Calculated properties

According to DFT-PBEsol, a (101) film of WSi (about 11 Å thick, with Al for the outermost Si) has a WF of 4.62 eV.